crystal  space group  case  method  remark  result
indium gallium zinc oxide  R3m, rhombohedral  As at the O position (AsO), lattice site of multiplicity 3 and Wyckoff letter a, bonded to 1 Ga and 3 Zn, bond lengths averaging 1.98 Å  G0W0@r²SCAN + r²SCAN relaxation energies  the host's gap may be too narrow; not converged with the cell's size; not checked against measurements  (−1/0) CTL above the VBM 2.98 eV
monoclinic hafnium oxide  -  B at the Hf position (BHf), most stable configuration of each charge state  DFT-HSE06  not checked against measurements  (−1/0) CTL above the VBM 0.85 eV; pressure coefficient of ε(0/-1) − E_V 0 meV/GPa; d(E_C − E_T)/dp, 0/-1 level 0 meV/GPa
cubic diamond (carbon)  -  Mg interstitial (Mg_i)  DD-RSH-CAM  the carriers may be the host's own; a lower state may be missing; this method missed its lab check  (+1/+2) CTL above the VBM 2.50 eV; (+1/+2) CTL below the CBM 3.05 eV; (0/+1) CTL above the VBM 3.20 eV; (0/+1) CTL below the CBM 2.35 eV
B substitutional at the Te site of freestanding single-layer 2H-MoTe2  -  -  DFT-HSE06  such values missed their lab check  (0/+1) CTL above the VBM -0.01 eV; (0/+1) CTL below the CBM 1.58 eV; (+1/0) transition level referenced to vacuum -5.23 eV; (−1/0) CTL above the VBM 0.65 eV; (−1/0) CTL below the CBM 0.92 eV; (0/-1) transition level referenced to vacuum -4.57 eV
interstitial oxygen in amorphous In2O3  -  at a site where it rests at charge 0 as a peroxide ion, with O bonded to In at 2.18 Å, In at 2.49 Å, In at 2.54 Å, and O bonded to In at 2.11 Å, In at 2.36 Å, In at 2.45 Å  DFT-r2SCAN  a learned potential made the glass; not checked against measurements, and a related check on crystals missed; one site in one model  (−2/0) CTL above the VBM 0.08 eV
α-gallium oxide  -  N interstitial (N_i)  DD-RSH-CAM  a lower state may be missing; a charge may not be stable; the host's gap may be too wide; this method missed its lab check  (−3/−1) CTL above the VBM 5.84 eV; (−3/−1) CTL below the CBM 0.07 eV
alpha-alumina  R-3c, rhombohedral  Rh interstitial (Rh_i), total spin moment of 0 μB in the +3 charge state and 1 μB in the +2 charge state, with a metastable structure in the +2 charge state  HISS  this method missed its lab check  (+2/+3) CTL above the VBM 4.19 eV; (+2/+3) CTL below the CBM 5.26 eV
B-tantalum pentoxide  -  H interstitial (H_i)  DFT-HSE06  a lower state may be missing; a charge may not be stable; the host's gap is unsure; not checked against measurements  (0/+1) CTL above the VBM 4.45 eV; (0/+1) CTL below the CBM 0.31 eV; (−1/0) CTL above the VBM 4.45 eV; (−1/0) CTL below the CBM 0.31 eV
α-aluminum fluoride  R-3c, rhombohedral  Co interstitial (Co_i)  r²SCAN with HSE06 band edges  a lower state may be missing; less sure for a partly filled d or f shell; an unsure finite-size correction; the carriers may be the host's own; a charge may not be stable; the host's gap may be too narrow; the guest may have taken a host atom's site  (+2/+3) CTL above the VBM 0.56 eV; (+2/+3) CTL below the CBM 9.95 eV
substitutional Mn on the W site next to Se vacancy in freestanding 2H-WSe2 monolayer  -  -  r²SCAN+rVV10+SOC  such values missed their lab check  (0/+1) CTL above the VBM -0.27 eV; (0/+1) CTL below the CBM 1.68 eV; (+1/0) transition level referenced to vacuum -5.36 eV; (−1/0) CTL above the VBM 0.95 eV; (−1/0) CTL below the CBM 0.46 eV; (0/-1) transition level referenced to vacuum -4.14 eV
romarchite (tin monoxide)  -  H at the O position (HO)  r²SCAN+rVV10 with HSE06 band edges + a hydrogenic model with r²SCAN's band mass  an unsure finite-size correction; this method missed its lab check  (0/+1) CTL above the VBM 0.26 eV; (0/+1) CTL below the CBM 0.01 eV
α-quartz silica  -  Se at the O position (SeO), most stable configuration of each charge state  DFT-r2SCAN  not checked against measurements  (0/+1) CTL above the VBM 1.30 eV; pressure coefficient of ε(+1/0) − E_V 63 meV/GPa; d(E_C − E_T)/dp, +1/0 level 30 meV/GPa
A-lanthanum oxide  -  Mn at the La position (MnLa), spin state with total moment 4 μB for defect charge 0 and 5 μB for defect charge -1  DFT-HSE06  -  (−1/0) CTL above the VBM 2.30 eV; (−1/0) CTL below the CBM 2.94 eV
cubic yttrium oxide  -  Hf at the Y position (HfY), most stable configuration of each charge state  DD-r²SCAN  its two charges lie on unlike sites or axes; not checked against measurements  (0/+1) CTL above the VBM 5.95 eV; pressure coefficient of ε(+1/0) − E_V 18 meV/GPa; d(E_C − E_T)/dp, +1/0 level 11 meV/GPa
calcium fluoride  Fm-3m, cubic  Ga at the Ca position (GaCa)  G0W0@r²SCAN + r²SCAN relaxation energies  the host's gap may be too narrow; not converged with the cell's size; not checked against measurements  (−1/+1) CTL above the VBM 7.17 eV
cubic boron nitride  -  Cr at the B position (CrB), most stable configuration of each charge state  DFT-r2SCAN  not checked against measurements  (0/+1) CTL above the VBM 2.52 eV; pressure coefficient of ε(+1/0) − E_V 6 meV/GPa; d(E_C − E_T)/dp, +1/0 level -3 meV/GPa
4H-silicon carbide  -  O–B defect pair (OC–BC), most stable configuration of each charge state  DD-r²SCAN  its two charges lie on unlike sites or axes; not checked against measurements  (−1/0) CTL above the VBM 2.78 eV; pressure coefficient of ε(0/-1) − E_V 9 meV/GPa; d(E_C − E_T)/dp, 0/-1 level -6 meV/GPa
H on Se's site in free-standing monolayer 1T-ZrSe2  -  -  dielectric-dependent range-separated hybrid r²SCAN  a shallow level, mostly set by the cell's size; depends on the cell's size; such values missed their lab check  (0/+1) CTL above the VBM 1.31 eV; (0/+1) CTL below the CBM 0.51 eV; (+1/0) transition level referenced to vacuum -5.19 eV
CuAu-ordered Ga0.5Al0.5As  -  Cl at the As position (ClAs), alloy with an ordered atomic arrangement  r²SCAN with HSE06 band edges  -  (0/+2) CTL above the VBM 1.24 eV; (0/+2) CTL below the CBM 0.61 eV
C on S's site beside a vacancy of S in the same plane in free-standing monolayer 2H-MoS2  -  -  dielectric-dependent range-separated hybrid r²SCAN  such values missed their lab check  (0/+1) CTL above the VBM 0.24 eV; (0/+1) CTL below the CBM 2.52 eV; (+1/0) transition level referenced to vacuum -6.42 eV; (−1/0) CTL above the VBM 1.58 eV; (−1/0) CTL below the CBM 1.18 eV; (0/-1) transition level referenced to vacuum -5.08 eV
zinc-blende InSb  F-43m  interstitial Ti  DFT-HSE06  an unsure finite-size correction; a lower state may be missing; spin-orbit coupling matters here, and is left out; less sure for a partly filled d or f shell; a charge may not be stable; this method missed its lab check  (+1/+2) CTL above the VBM 0.27 eV; (+1/+2) CTL below the CBM 0.09 eV
Nb substitutional at the W site of freestanding single-layer 2H-WTe2  -  -  DFT-HSE06  depends on the cell's size; such values missed their lab check  (0/+1) CTL above the VBM -0.18 eV; (0/+1) CTL below the CBM 1.70 eV; (+1/0) transition level referenced to vacuum -5.17 eV; (−1/0) CTL above the VBM 0.43 eV; (−1/0) CTL below the CBM 1.10 eV; (0/-1) transition level referenced to vacuum -4.57 eV
substitutional Zr on the W site next to S vacancy in freestanding 2H-WS2 monolayer  -  -  dielectric-dependent range-separated hybrid r²SCAN  depends on the cell's size; such values missed their lab check  (0/+1) CTL above the VBM 0.16 eV; (0/+1) CTL below the CBM 2.77 eV; (+1/0) transition level referenced to vacuum -6.27 eV
zinc-blende AlAs  F-43m  Cu on Al's site  DD-RSH-CAM  less sure for a partly filled d or f shell; this method missed its lab check  (−2/−1) CTL above the VBM 1.56 eV; (−2/−1) CTL below the CBM 0.67 eV